DFT results

r²SCAN run on Ag2ZnGa in Imm2, no. 44 finished: occupation n_4p per Ga atom = 2.7, occupied Ga 4p band center relative to the Fermi level = -3.78 eV
r²SCAN run on MgAg3Sn in Cmcm, no. 63 finished: occupation n_4d per Ag atom = 9.9, occupied Ag 4d band center relative to the Fermi level = -5.23 eV, occupation n_5s per Sn atom = 1.7, occupied Sn 5s band center relative to the Fermi level = -7.63 eV, occupation n_5p per Sn atom = 3.6, occupied Sn 5p band center relative to the Fermi level = -3.23 eV
r2SCAN+U run on LiMgCrF6 in P-31c, no. 163 finished: occupation n_3d per Cr atom = 3.9, centre of gravity of the occupied Cr 3d states with respect to the top of the valence band = -2.01 eV, occupation n_2p per F atom = 5.7, centre of gravity of the occupied F 2p states with respect to the top of the valence band = -3.63 eV
r²SCAN run on NaNiPu2S4 in Cmcm, no. 63 finished: occupation n_3d per Ni atom = 8.7, occupied Ni 3d band center relative to the Fermi level = -1.80 eV, occupation n_6d per Pu atom = 2.2, occupation n_5f per Pu atom = 5.3, occupied Pu 5f band center relative to the Fermi level = -0.89 eV, occupation n_3p per S atom = 4.6